Computed values

PdCu₃ in Pm3̄m, (100) facet, L12 structure, 18.4 Å slab, relaxed in the 1×1 cell, cut between atomic planes 1.84 Å apart, with Cu outermost on one side and Cu and Pd on the other, on the side cut with Cu and Pd outermost, for the Cu atom 1.85 Å below the outermost atom; r2SCAN; outward displacement from the bulk site 0.02 Å; lateral displacement from the bulk site 0.00 Å; Bader charge 0.16 e; shortest Cu-Cu distance 2.503 Å
gaseous ZrCl2(OMe), name: dichloro(methoxo)zirconium; binary-encounter-Bethe (BEB) theory on G0W0 levels//ωB97X-D3(BJ) (remark: not checked against measurements); peak total electron-impact ionization cross section 16.4 Å²; electron energy at the peak of the ionization cross section 72 eV
additional niobium atom in the amorphous Ni₅₅W₄₅ matrix, relaxed from the largest voids, site-averaged; r2SCAN (remark: not checked against measurements; a learned potential made the glass); solution energy (against bulk Nb) 0.01 eV
gas-phase protolysis Ru(CH3)Cp(CO)2 + CH3OH → Ru(CH3O)(CH3)(CO)2 + CpH; transition-state theory with Eckart tunneling on ωB97M-V//ωB97X-D3(BJ) (remark: this method missed its lab check on rates); log10 of the rate constant in cm³ molecule⁻¹ s⁻¹ (100 °C, high-pressure limit) -34.4; log10 of the rate constant in cm³ molecule⁻¹ s⁻¹ (200 °C, high-pressure limit) -30.0; log10 of the rate constant in cm³ molecule⁻¹ s⁻¹ (300 °C, high-pressure limit) -27.2; log10 of the rate constant in cm³ molecule⁻¹ s⁻¹ (400 °C, high-pressure limit) -25.2
elementary step RuOF₄* → RuF₄* + O* on B-covered Ru(0001) with 23.6 preadsorbed B atoms per nm², 1.02 nm² of surface per periodic cell; r2SCAN+rVV10//rev-vdW-DF2 (remark: the same calculation in rev-vdW-DF2 missed its lab check on clean surfaces' barriers; the layer has a lower arrangement that the search missed; the surface itself rearranges; the layer rearranges into a higher form than its reference, and a lower one may exist; the search may have missed a lower arrangement of the layer; further bonds break past the saddle); energy of the transition state relative to the gas-phase reactant -5.27 eV
InGaZnO₄ with an amorphous structure, O atom (bonded to 1 Ga and 2 Zn; 3.11 Å from the defect) at interstitial H (charge -1; as H on metal; nearest metals Ga at 1.7 Å, Zn at 1.7 Å, Zn at 2.7 Å, Ga at 3.3 Å and Ga at 3.3 Å); r2SCAN (remark: such values missed their lab check; a learned potential made the glass; usually not the lowest form at this charge; includes a lasting rearrangement of the glass); quadrupole coupling C_Q of ¹⁷O 5.25 MHz; field-gradient asymmetry η 0.40
MFM capacitor of wurtzite-structure Al₀.₆₇Sc₀.₃₃N (0001) on Mo(110) and under W(110), with the electrodes shorted, 8 cation planes thick, ordered alloy with zigzag chains of the rarer cation, bcc Mo and bcc W strained to fit the film, abrupt single-domain model; TASK on r2SCAN+rVV10 geometries (remark: not checked against measurements; such voltages were far off in lab checks, mostly with the wrong sign); built-in voltage (top electron barrier minus bottom, at zero displacement field) -0.01 V
a-Ga-Zn-O (cation ratio Ga:Zn = 5:1), O atom (bonded to 3 Ga; 3.94 Å from the defect) at interstitial H (charge -1; as a hydroxyl; nearest metals Ga at 2.4 Å, Ga at 2.5 Å, Ga at 2.8 Å, Ga at 3.0 Å and Ga at 3.2 Å); r2SCAN (remark: not checked against measurements; a learned potential made the glass; metals trap two of the electrons; includes a lasting rearrangement of the glass; without the cell's charged background, about 0.2 eV higher per unit of positive charge; with the core hole its sign may differ); initial-state O 1s binding-energy shift (relative to its element's mean in the defect-free film) -0.87 eV; initial-state O 1s binding-energy shift (relative to the same atom without the defect) -0.22 eV
ferroelectric o-phase (Pca21) Hf₀.₅Zr₀.₅O₂ (001) layer between two grounded W (110) contacts, 8 cation planes thick, ordered alloy, bcc W strained to fit the film, abrupt single-domain model, polarization counted from cubic fluorite, with Ta in place of the metal of the electrode's first plane at its top interface, at the top electrode; RPBE on r2SCAN+rVV10 geometries (remark: the same calculation in r2SCAN+rVV10 missed its lab check; includes any change in the interface's bonding); change in the electron barrier on polarization switching (pointing away from the electrode minus toward it) -0.07 eV
bare r-TiO₂(110) (r = rutile), ligand transfer O* + Hacnac → O-H* + acnac* (acnac = 4-iminopent-2-en-2-olate), which hands acnac to a top Ti atom (originally bonded to 5 O), simulation cell with a 1.15 nm² cross-section parallel to the surface; r2SCAN+rVV10 (remark: sensitive to the slab's thickness); O-Ti distance at the transition state (a bond that the reaction forms) 1.98 Å; H-O distance at the transition state (a bond that the reaction forms) 1.21 Å; H-N distance at the transition state (a bond that the reaction breaks) 1.29 Å; lower bound on the transition state's imaginary frequency 1009 cm-1
gas-phase reaction Mo(cyclo[CH2CHCHCHCHCHCH])(CO)2 + Si(OH)(CH3)(OSiH3)2 → MoH(cyclo[CH2CHCHCHCHCHCH])(OSi(CH3)(OSiH3)2)(CO)2, second reactant: a molecular model of a silanol beside a methyl; surface modeled: a low-k organosilicate; ωB97X-D3(BJ) (remark: the path may end in a higher isomer of the product); reaction entropy at 298 K and 1 bar -213.5 J/(mol K); zero-point contribution to the reaction enthalpy -0.7 kJ/mol
gaseous SiHCl2I, name: dichloroiodosilane; binary-encounter-Bethe (BEB) theory on G0W0 levels//ωB97X-D3(BJ) (remark: not checked against measurements); total electron-impact ionization cross section at 100 eV 14.2 Å²; total electron-impact ionization cross section at 200 eV 10.6 Å²; total electron-impact ionization cross section at 500 eV 5.90 Å²; total electron-impact ionization cross section at 1000 eV 3.50 Å²
reaction NO* → N* + O* on Si/Ti-terminated C54-TiSi2(131) (axes a < b < c); r2SCAN+rVV10//rev-vdW-DF2 (remark: the same calculation in rev-vdW-DF2 missed its lab check); activation barrier from the adsorbed reactant 0.47 eV
a free-standing (-111) film of 6 cation layers cut from monoclinic (P21/c) Hf0.5Zr0.5O2, Hf and Zr in alternate planes, with 2 H2O taken up on each face, doped with 1 Si for Hf per 44 Å² cell, dopants in the middle layers; r2SCAN+rVV10 (remark: not checked against measurements; sensitive to the arrangement of H; its sign can depend on which middle layer the dopants took); change on doping in the vacuum-level step (face with the higher vacuum level before doping minus face with the lower vacuum level before doping) -0.48 eV
NiCl2(10-14), ligand transfer Cl* + Ga(CH3)3 → CH3* + GaCl(CH3)2, which hands CH3 to a top Ni atom (originally bonded to 5 Cl), 1.44 nm² cell; HSE06-D3(BJ)//r2SCAN+rVV10 (remark: not checked against measurements); adsorption energy before reaction (negative if bound) -0.78 eV; reaction energy (from the separated reactants to the adsorbed products, before desorption) 0.42 eV
rock salt GaN with Fe on 8.33% of the cation sites, stress-free, one quasi-random Ga44Fe4N48 cell; HSE06 on r2SCAN+rVV10 geometries (remark: the same calculation in r2SCAN+rVV10 missed its lab check; an electronic state is unsure); energy relative to the wurtzite phase 886.4 meV per formula unit